DFT results

Formula; Symmetry; measured; Theory; Remark; Bulk over shear modulus; Longitudinal sound speed [km/s]; Transverse sound speed [km/s]; Mean sound speed [km/s]; Debye temperature [K]; Minimum lattice thermal conductivity [W/(m K)]
Pt5PdSc6; Cmmm, No. 65; -; r2SCAN; metallic, and in good metals electrons carry most of the heat; 3.34; 4.38; 2.02; 2.28; 260; 0.69
Ti2MgO4; P1, No. 1; -; r2SCAN+U; -; 2.86; 7.92; 3.87; 4.35; 579; 1.7
AlGaMnSe4; I-4, No. 82; -; r2SCAN+rVV10; -; 1.91; 3.97; 2.21; 2.46; 251; 0.55
Sc4ZrRh; C2/m; -; r2SCAN; metallic, and in good metals electrons carry most of the heat; 1.85; 5.21; 2.92; 3.25; 347; 0.79
V2RhPt3; Pmm2; -; r2SCAN; metallic, and in good metals electrons carry most of the heat; 2.25; 5.11; 2.70; 3.02; 370; 0.99
Ag2PtMg4; R-3m, No. 166; -; r2SCAN; metallic, and in good metals electrons carry most of the heat; 2.13; 4.17; 2.24; 2.50; 279; 0.68
Hf3Rb2OF12; R-3m, No. 166; -; r2SCAN; -; 1.76; 4.32; 2.45; 2.73; 336; 0.88
Ga2IrSc8; C2/m, No. 12; -; r2SCAN; metallic, and in good metals electrons carry most of the heat; 2.16; 5.02; 2.68; 3.00; 323; 0.76
Bi2Sn2Au3; C2/m, No. 12; -; r2SCAN+rVV10; metallic, and in good metals electrons carry most of the heat; 3.30; 2.92; 1.36; 1.53; 155; 0.36
Y3PtSi3; C2/m; -; r2SCAN; metallic, and in good metals electrons carry most of the heat; 1.56; 5.55; 3.27; 3.62; 394; 0.90
NbPd6Al; P4/mmm; -; r2SCAN; metallic, and in good metals electrons carry most of the heat; 2.25; 5.46; 2.89; 3.23; 391; 1.0
MgRhGa2; P21/c; -; r2SCAN; metallic, and in good metals electrons carry most of the heat; 1.98; 5.07; 2.79; 3.11; 365; 0.92
U2NiO6; P321, No. 150; -; r2SCAN+U; -; 2.52; 5.12; 2.61; 2.92; 368; 1.0
two-layer pseudowollastonite (CaSiO3); -; CaSiO3 (wollastonite, P-1): longitudinal speed of sound 7.48 km/s, transverse speed of sound 4.26 km/s, Debye temperature 594 K (from elastic constants); r2SCAN; -; 1.74; 7.34; 4.19; 4.66; 587; 1.6
AuAg3Pt2; P-3m1, No. 164; -; r2SCAN; metallic, and in good metals electrons carry most of the heat; 3.39; 3.83; 1.76; 1.99; 233; 0.63
Rh5Ti4Ca; P4/mmm, No. 123; -; r2SCAN; metallic, and in good metals electrons carry most of the heat; 3.08; 5.17; 2.46; 2.77; 328; 0.89
V4MnMgO12; C2, No. 5; -; r2SCAN+U; -; 2.39; 4.69; 2.43; 2.72; 340; 0.94
SnCuTb3Se7; P63, No. 173; -; r2SCAN; -; 2.18; 3.59; 1.91; 2.14; 219; 0.49
Hf3TaFe8; R3m; -; r2SCAN; metallic, and in good metals electrons carry most of the heat; 1.62; 5.15; 3.00; 3.33; 409; 1.1
Sn2Ga3CoY3; P-62m, No. 189; -; r2SCAN; metallic, and in good metals electrons carry most of the heat; 1.63; 4.40; 2.56; 2.84; 304; 0.69
Ni6FeSb; P4/mmm, No. 123; -; r2SCAN; metallic, and in good metals electrons carry most of the heat; 2.23; 5.74; 3.04; 3.40; 445; 1.3
Ru2Y3Ge4; C2/m, No. 12; -; r2SCAN; metallic, and in good metals electrons carry most of the heat; 1.93; 5.11; 2.83; 3.15; 347; 0.82
TiZrHf; P63/mmc, No. 194; -; r2SCAN; metallic, and in good metals electrons carry most of the heat; 1.59; 4.56; 2.67; 2.96; 320; 0.73
BaRbPO4; Pnma, No. 62; -; r2SCAN; -; 1.98; 4.62; 2.53; 2.82; 333; 0.84
MnGeTeO6; P-31c, No. 163; -; r2SCAN+U; -; 2.09; 6.33; 3.42; 3.81; 505; 1.4
BiPd7P2; I4/mmm, No. 139; -; r2SCAN; metallic, and in good metals electrons carry most of the heat; 5.31; 4.27; 1.66; 1.88; 221; 0.66
Bi3Ag8Ca; P3m1, No. 156; -; r2SCAN; metallic, and in good metals electrons carry most of the heat; 4.18; 3.13; 1.33; 1.51; 161; 0.41
ZnFeSb2; P-3m1, No. 164; -; r2SCAN; metallic, and in good metals electrons carry most of the heat; 2.04; 3.85; 2.09; 2.34; 253; 0.59
PdY6Br10; P-1, No. 2; -; r2SCAN+rVV10; -; 1.59; 3.02; 1.77; 1.96; 186; 0.37
FeRu3; Pmmn; -; r2SCAN; metallic, and in good metals electrons carry most of the heat; 1.91; 6.34; 3.52; 3.92; 495; 1.3
FeCaBaF7; P2/c, No. 13; -; r2SCAN+U; -; 2.45; 4.79; 2.46; 2.76; 339; 0.92
Zn20Fe2Zr; Fd-3m, No. 227; -; r2SCAN; metallic, and in good metals electrons carry most of the heat; 1.95; 4.77; 2.63; 2.93; 360; 0.95